Simulation summary

Calculations on Zr substituting for one Ru atom 3.9 Å beneath the stepped Ru(10-15) surface with RPBE on rescaled rev-vdW-DF2 geometries (remark: the same calculation in rev-vdW-DF2 missed its lab check on pure metals) yield a ΔE_sub (Zr from Zr(s), Ru to Ru(s)) of -0.59 eV.